We ran SevenNet-l3i5 (machine-learned potential) on Rb2O6BrCl [Cm] and found that its K0 is 15 GPa.

When Ni2AuSn [Pm-3m] is calculated with DFT-PBE, the K0 is 142 GPa.

We ran DFT-PBEsol on AsGa5NP3 [Imm2, orthorhombic] and found that its K0 is 92 GPa.

We ran MACE-MPA-0+D3(BJ) (machine-learned potential) on ordered AlSe0.5S0.5 [P-6m2, hexagonal] and found that its K0 is 38 GPa.